[DFT-r2SCAN] Ga-Zn-O in the amorphous phase (Ga:Zn at. ratio 2:1), O atom (bonded to 3 Ga and 1 Zn at 1.90 to 2.24 Å), defect-free, quenched sample 3 (remark: such values missed their lab check; a learned potential made the glass): oxygen-17 quadrupolar coupling C_Q = 3.68 MHz, EFG tensor asymmetry = 0.27
[DFT-r2SCAN] Mo3Al [Pm-3n], Cu on Mo's site, rich limits set by the pure elements or spontaneous vacancies, ignoring other compounds (remark: not checked against measurements): Cu impurity formation energy in the Mo-rich limit, referenced to bulk Cu = 1.81 eV, Cu impurity formation energy in the Al-rich limit, referenced to bulk Cu = 1.47 eV